DFT results

At the GGA-PBEsol level, Ga5Co6Ge (Cmmm, #65) (magnetic ordering: ferromagnetic) shows a lattice parameter a of 4.038 Å, a b-axis length of 12.13 Å, a unit cell dimension c of 5.717 Å, a density of 9.192 g cm⁻³ and a mean nearest-neighbour distance of 2.452 Å.

At the r²SCAN+rVV10 level, Ni3Cu3Co2 (Pm, #6) shows a net magnetization of 0.7 μ_B/atom.